Crystal, Symmetry, Case, Method, Remark, Surface energy γ [J/m2]
NaCu4Sb2, R-3m, "(11-20) facet, 8.6 Å thick film", PET-MAD-S 1.6 (machine-learned potential), -, 0.70
WC-type niobium nitride, -, "(11-20) facet, 10.3 Å thick film", DFT (PBE), doubtful: it includes the strain energy of another functional's geometry, 2.88
NbGeSb, P4/nmm, "(100) facet, 9.2 Å thick film", PET-OMat-S (machine-learned potential), -, 1.40
Hf3Sb2S3, P-62m, "(10-10) facet, 12.5 Å thick film", MACE-MPA-0 (machine-learned potential), -, 1.18
zinc silicon nitride (ZnSiN2), R-3m, "(11-20) facet, 4.3 Å thick film", revPBE+D3(BJ), doubtful: it includes the strain energy of another functional's geometry, 3.50
Al3PAs2, I-4m2, "(100) surface, 7.9 Å film", DFT (r2SCAN), doubtful: it includes the strain energy of another functional's geometry, 0.91
AlB2N3, I-4m2, "(100) facet, 8.1 Å thick film", LAK, doubtful: it includes the strain energy of another functional's geometry, 2.06
Ti5CN4, Immm, "(010) facet, 8.5 Å thick film", DFT (PBE), -, 1.30